Calculated properties

| formula | case | functional | remark | result |
|---|---|---|---|---|
| SiO2 on Si0.75Ge0.25(110) with the in-plane lattice parameter of the Si0.75Ge0.25 fixed to that of Si | Si dangling bond (backed by three Si, a centre of the Pb family) near the interface, 0.7 Å into the Si0.75Ge0.25 from interface 2, total charge 0, reaction: Si-H + HF → Si-F + H2 | r2SCAN+rVV10 | one path at one site in one model; an end point may not be fully relaxed; not checked against measurements | energy of the initial state relative to the neutral passivated site alone and HF in the gas 0.32 eV; energy of the transition state relative to the neutral passivated site alone and HF in the gas 1.63 eV; reaction energy from separated reactants to separated products -0.86 eV |
| threefold-coordinated Ga atom with one dangling bond and three N neighbours, near the interface between SiO2 and the polar faces of GaN | 0.7 Å into the GaN from interface 1, the Ga face, (0001), of GaN against SiO2, total charge 0, reaction: among the atoms of Ga-H + HF, a step that breaks Ga-H and F-H and forms Ga-F, Ga-H and H-H | RPBE | one path at one site in one model; an end point may not be fully relaxed; the path dips below its start; not checked against measurements | energy of the initial state relative to the neutral passivated site alone and HF in the gas -0.21 eV |